Calculated properties

* tetragonal TiNb₄MoSn₂ in P4̄m2: PBEsol with the coupling to phonons electronic heat capacity coefficient γel 70.92 mJ/(mol K²)
* trigonal Ba₃Pd in P3̄m1: PBEsol with the coupling to phonons electronic heat capacity coefficient γel 8.82 mJ/(mol K²)
* hexagonal Ra₂Pt in P6₃mc: PBEsol with the coupling to phonons electronic heat capacity coefficient γel 3.09 mJ/(mol K²)
* tetragonal LiN in I4̄m2: PBEsol with the coupling to phonons electronic heat capacity coefficient γel 1.13 mJ/(mol K²)